First-principles data

Calculations on a substitutional N impurity at the S site in CuAlSTe (I2₁2₁2₁, orthorhombic) (site fraction 1/8) with r²SCAN yield a lattice parameter a of 5.620 Å, a unit cell dimension b of 5.718 Å, a lattice parameter c of 11.06 Å, an average bond length at the dopant site (4 nearest neighbors) of 1.878 Å and a ΔV_atom/V_atom of -1.730 %.
With optB88-vdW, we obtain for the (11-20) surface of Mg2CdZnTe4 (R3m) (9.0 Å film) (remark: doubtful: it includes the strain energy of another functional's geometry) an E_surf of 0.41 J/m^2.
With HSE06, we obtain for the (11-20) surface plane of Ta₃Cu₂Al₃ intermetallic (P3m1, trigonal) (6.5 Å thick) a work function Φ of 4.40 eV.
Calculations on the (101) surface plane of ScMn₂Ga₄ intermetallic (I4/mmm, tetragonal) (7.9 Å thick) with MACE-MPA-0 (machine-learned potential) yield an E_surf of 1.15 J/m^2.